Computed values

formula	space group	functional	remark	energy measured from that of the Pmm2 ordering with an unlike-pair fraction of 60% [meV atom⁻¹]
InGaAlN3	I2_12_12_1	DFT (PBEsol)	doubtful: a label or description may not fit the structure that was computed	-5.619